Computed values

alpha-aluminium oxide, Ta substituting for Al, charge -3, spin 1/2, about C1 symmetry, nucleus: Ta with 6 O at 2.10 to 2.24 Å, part of the defect and with the most spin; PBEsol on HSE06 geometries (remark: transition-metal guests' couplings missed their lab check; this charge is never the stable one; much of the isotropic part may be the PAW potential's error; the PAW potential made test molecules' isotropic parts too large; the orbital term is left out, and may be large; the isotropic part lacks core polarization); isotropic hyperfine coupling constant of ¹⁸¹Ta: -107 MHz
Ge(100)-p(2×2) (clean, buckled dimers), C atom (bonded to 3 H and C; 2.1 Å above the adsorbate-free surface's top heavy atom; one of 2 alike) of intact adsorbed AlEt3, coverage 0.78 × 10¹⁴ cm⁻²; r²SCAN ΔSCF on r²SCAN+rVV10 geometries (remark: its lab check passed, but had no case like this; at best metastable, as a reacted form is lower); C 1s core-level binding energy (CLBE, from the surface's pre-adsorption vacuum level, aligned to one measured peak): 288.94 eV